Computed values

r²SCAN gives CsCl-type NiAl, Σ3 (112)[11̄0] symmetric tilt GB (pulled perpendicular to the grain boundary at 0 K, cross-sectional lattice fixed, 44 sites, minimum width 4.0 Å, boundaries spaced 13 Å, plane waves to 450 eV, strain counted from the clean bicrystal) a d(Ni–Ni) of the most-stretched pair at the stress maximum of 3.23 angstrom, a largest empty-sphere radius at the maximum stress, measured to nuclear centres of 2.0 angstrom and a maximum lateral displacement between neighbouring atoms at peak stress of 0.3 angstrom.